We ran SOGGA on TiVSeTe₃ (space group P3m1) (remark: doubtful: it includes the strain energy of another functional's geometry) and found that its formation energy is -0.50 eV per atom.
We ran vdW-DF2 on YZr₂Pt₂Rh (space group I4mm) and found that its formation energy is -1.03 eV per atom.
When Ca₂AgAu₄Sb₃ (space group P4̄m2) is calculated with PET-MAD-S 1.6 (machine-learned potential), the formation energy is -0.48 eV per atom.
We ran PBEsol on Ti₂Nb₂Ru (space group R3̄m) and found that its formation energy is -0.21 eV per atom.
We ran r²SCAN+D3(BJ) on BeMg₃SeS₃ (space group Cm) (remark: doubtful: it includes the strain energy of another functional's geometry) and found that its formation energy is -1.46 eV per atom.
We ran OFR2 on Sc₃In₂GaN₆ (space group P3m1) and found that its formation energy is -1.06 eV per atom.
We ran r2SCAN on HfZrMo2Si2 (space group Cm) and found that its formation energy is -0.55 eV per atom.
When Ca₂AuMg (space group P4/mmm) is calculated with OFR2, the formation energy is -0.35 eV per atom.